DFT results

4H-silicon carbide (P6_3mc), gallium-for-silicon substitution adjacent to interstitial carbon, in its lowest form at each charge
functional: hybrid DFT (HSE06)
remark: not checked against measurements
variation in defect formation energy with Fermi level at the top of the valence band, charge state -1, isotropic volume change of -1.5%: 331 meV
variation in defect formation energy with Fermi level at the top of the valence band, charge state -1, isotropic volume change of +1.5%: -324 meV
E_form(ε_biax = -2%) − E_form(ε_biax = 0), (001) plane, q = -1, EF = EV: 749 meV
E_form(ε_biax = +2%) − E_form(ε_biax = 0), (001) plane, q = -1, EF = EV: -947 meV
formation enthalpy change of the defect in charge state -1 with uniaxial loading along [100] to -1% strain, preferred orientation, Fermi energy at the valence-band edge: 43 meV
formation enthalpy change of the defect in charge state -1 with uniaxial loading along [100] to +1% strain, preferred orientation, Fermi energy at the valence-band edge: -302 meV

monoclinic HfO2 (P21/c), C on O's site next to Y on Hf's site, in its lowest form at each charge
functional: hybrid DFT (HSE06)
remark: the supercell may bias an open shell's anisotropy; not checked against measurements
variation in defect formation energy with Fermi level at the top of the valence band, charge state +2, isotropic volume change of -1.5%: 70 meV
variation in defect formation energy with Fermi level at the top of the valence band, charge state +2, isotropic volume change of +1.5%: -108 meV
E_form(ε_biax = -2%) − E_form(ε_biax = 0), (001) plane, q = +2, EF = EV: 234 meV
E_form(ε_biax = +2%) − E_form(ε_biax = 0), (001) plane, q = +2, EF = EV: -404 meV
formation energy relative to the unstrained crystal at -1% strain under [100] uniaxial stress, charge +2, Fermi energy at the valence band edge: 20 meV
formation energy relative to the unstrained crystal at +1% strain under [100] uniaxial stress, charge +2, Fermi energy at the valence band edge: -33 meV

alpha-alumina, chlorine-for-oxygen substitution adjacent to a lanthanum-for-aluminum substitution, in its lowest form at each charge
functional: hybrid DFT (HSE06)
remark: not checked against measurements
variation in defect formation energy with Fermi level at the top of the valence band, charge state +1, isotropic volume change of -1.5%: 697 meV
variation in defect formation energy with Fermi level at the top of the valence band, charge state +1, isotropic volume change of +1.5%: -680 meV
E_form(ε_biax = -2%) − E_form(ε_biax = 0), (001) plane, q = +1, EF = EV: 1841 meV
E_form(ε_biax = +2%) − E_form(ε_biax = 0), (001) plane, q = +1, EF = EV: -1514 meV
formation enthalpy change of the defect in charge state +1 with uniaxial loading along [100] to -1% strain, preferred orientation, Fermi energy at the valence-band edge: 300 meV
formation enthalpy change of the defect in charge state +1 with uniaxial loading along [100] to +1% strain, preferred orientation, Fermi energy at the valence-band edge: -287 meV

HZO (Pc), carbon-for-oxygen substitution adjacent to a lanthanum-for-zirconium substitution, an ordered alloy, in its lowest form at each charge
functional: hybrid DFT (HSE06)
remark: not checked against measurements
variation in defect formation energy with Fermi level at the top of the valence band, charge state -1, isotropic volume change of -1.5%: 337 meV
variation in defect formation energy with Fermi level at the top of the valence band, charge state -1, isotropic volume change of +1.5%: -317 meV
E_form(ε_biax = -2%) − E_form(ε_biax = 0), (001) plane, q = -1, EF = EV: 404 meV
E_form(ε_biax = +2%) − E_form(ε_biax = 0), (001) plane, q = -1, EF = EV: -350 meV
formation energy relative to the unstrained crystal at -1% strain under [100] uniaxial stress, charge -1, Fermi energy at the valence band edge: 92 meV
formation energy relative to the unstrained crystal at +1% strain under [100] uniaxial stress, charge -1, Fermi energy at the valence band edge: -86 meV

beta-Ga2O3 (C2/m), Hf on Ga's site next to a vacancy of Ga, in its lowest form at each charge
functional: hybrid DFT (HSE06)
remark: the supercell may bias an open shell's anisotropy; not checked against measurements
formation energy relative to the unstrained crystal at -1.5% hydrostatic volume strain, defect charge 0: 69 meV
formation energy relative to the unstrained crystal at +1.5% hydrostatic volume strain, defect charge 0: -79 meV
E_form(ε_biax = -2%) − E_form(ε_biax = 0), (001) plane, q = 0: 34 meV
E_form(ε_biax = +2%) − E_form(ε_biax = 0), (001) plane, q = 0: -27 meV
ΔE^f (q = 0, σ ∥ [100], ε = -1%): 28 meV
ΔE^f (q = 0, σ ∥ [100], ε = +1%): -19 meV

α-quartz SiO2 (P3221), Ga on Si's site next to P on Si's site, in its lowest form at each charge
functional: hybrid DFT (HSE06)
remark: not checked against measurements
formation energy relative to the unstrained crystal at -1.5% hydrostatic volume strain, defect charge 0: 2 meV
formation energy relative to the unstrained crystal at +1.5% hydrostatic volume strain, defect charge 0: 1 meV
E_form(ε_biax = -2%) − E_form(ε_biax = 0), (001) plane, q = 0: 9 meV
E_form(ε_biax = +2%) − E_form(ε_biax = 0), (001) plane, q = 0: -1 meV
E_form(ε = -1%) − E_form(ε = 0), uniaxial σ ∥ [100], q = 0, lowest-energy orientation: -26 meV
E_form(ε = +1%) − E_form(ε = 0), uniaxial σ ∥ [100], q = 0, lowest-energy orientation: -25 meV

wurtzite gallium nitride, fluorine-for-nitrogen substitution adjacent to an indium-for-gallium substitution, in its lowest form at each charge
functional: hybrid DFT (HSE06)
remark: not checked against measurements
variation in defect formation energy with Fermi level at the top of the valence band, charge state +2, isotropic volume change of -1.5%: 245 meV
variation in defect formation energy with Fermi level at the top of the valence band, charge state +2, isotropic volume change of +1.5%: -241 meV
E_form(ε_biax = -2%) − E_form(ε_biax = 0), (001) plane, q = +2, EF = EV: 619 meV
E_form(ε_biax = +2%) − E_form(ε_biax = 0), (001) plane, q = +2, EF = EV: -354 meV
formation enthalpy change of the defect in charge state +2 with uniaxial loading along [100] to -1% strain, preferred orientation, Fermi energy at the valence-band edge: 170 meV
formation enthalpy change of the defect in charge state +2 with uniaxial loading along [100] to +1% strain, preferred orientation, Fermi energy at the valence-band edge: -52 meV

beta-silicon nitride, carbon-for-silicon substitution adjacent to a magnesium-for-silicon substitution, in its lowest form at each charge
functional: hybrid DFT (HSE06)
remark: not checked against measurements
formation energy relative to the unstrained crystal at -1.5% hydrostatic volume strain, defect charge 0: 41 meV
formation energy relative to the unstrained crystal at +1.5% hydrostatic volume strain, defect charge 0: -58 meV
E_form(ε_biax = -2%) − E_form(ε_biax = 0), (001) plane, q = 0: 339 meV
E_form(ε_biax = +2%) − E_form(ε_biax = 0), (001) plane, q = 0: -577 meV
E_form(ε = -1%) − E_form(ε = 0), uniaxial σ ∥ [100], q = 0, lowest-energy orientation: -78 meV
E_form(ε = +1%) − E_form(ε = 0), uniaxial σ ∥ [100], q = 0, lowest-energy orientation: -205 meV

zinc-blende GaP (F-43m), Cd on Ga's site next to Te on P's site, in its lowest form at each charge
functional: hybrid DFT (HSE06)
remark: not checked against measurements
formation energy relative to the unstrained crystal at -1.5% hydrostatic volume strain, defect charge 0: 194 meV
formation energy relative to the unstrained crystal at +1.5% hydrostatic volume strain, defect charge 0: -189 meV
E_f(ε) − E_f(0) for charge state q = 0, biaxial strain ε = -2% in the (001) plane, most favorable orientation: 289 meV
E_f(ε) − E_f(0) for charge state q = 0, biaxial strain ε = +2% in the (001) plane, most favorable orientation: -295 meV
E_form(ε = -1%) − E_form(ε = 0), uniaxial σ ∥ [110], q = 0, lowest-energy orientation: 62 meV
E_form(ε = +1%) − E_form(ε = 0), uniaxial σ ∥ [110], q = 0, lowest-energy orientation: -80 meV

monoclinic zirconia (P2_1/c), fluorine-for-oxygen substitution adjacent to a strontium-for-zirconium substitution, in its lowest form at each charge
functional: hybrid DFT (HSE06)
remark: not checked against measurements
variation in defect formation energy with Fermi level at the top of the valence band, charge state -1, isotropic volume change of -1.5%: 239 meV
variation in defect formation energy with Fermi level at the top of the valence band, charge state -1, isotropic volume change of +1.5%: -241 meV
E_form(ε_biax = +2%) − E_form(ε_biax = 0), (001) plane, q = -1, EF = EV: -456 meV
formation energy relative to the unstrained crystal at -1% strain under [100] uniaxial stress, charge -1, Fermi energy at the valence band edge: 109 meV
formation energy relative to the unstrained crystal at +1% strain under [100] uniaxial stress, charge -1, Fermi energy at the valence band edge: -117 meV

diamond cubic silicon, gold substitutional adjacent to a tin substitutional, in its lowest form at each charge
functional: hybrid DFT (HSE06)
remark: the spin is unsure
formation energy relative to the unstrained crystal at -1.5% hydrostatic volume strain, defect charge 0: 128 meV
formation energy relative to the unstrained crystal at +1.5% hydrostatic volume strain, defect charge 0: -126 meV
E_f(ε) − E_f(0) for charge state q = 0, biaxial strain ε = -2% in the (001) plane, most favorable orientation: -17 meV
E_f(ε) − E_f(0) for charge state q = 0, biaxial strain ε = +2% in the (001) plane, most favorable orientation: -385 meV
E_form(ε = -1%) − E_form(ε = 0), uniaxial σ ∥ [110], q = 0, lowest-energy orientation: -31 meV
E_form(ε = +1%) − E_form(ε = 0), uniaxial σ ∥ [110], q = 0, lowest-energy orientation: -148 meV

cubic yttrium oxide, iron-for-yttrium substitution, in its lowest form at each charge
functional: hybrid DFT (HSE06)
remark: the supercell may bias an open shell's anisotropy; not checked against measurements
variation in defect formation energy with Fermi level at the top of the valence band, charge state -1, isotropic volume change of -1.5%: -65 meV
variation in defect formation energy with Fermi level at the top of the valence band, charge state -1, isotropic volume change of +1.5%: 57 meV
strain-induced change in formation energy of the defect in charge state -1 with the Fermi level at the valence band maximum, most favourable orientation, (001) biaxial strain of -2%: -160 meV
strain-induced change in formation energy of the defect in charge state -1 with the Fermi level at the valence band maximum, most favourable orientation, (001) biaxial strain of +2%: -20 meV
formation enthalpy change of the defect in charge state -1 with uniaxial loading along [110] to -1% strain, preferred orientation, Fermi energy at the valence-band edge: -40 meV
formation enthalpy change of the defect in charge state -1 with uniaxial loading along [110] to +1% strain, preferred orientation, Fermi energy at the valence-band edge: -12 meV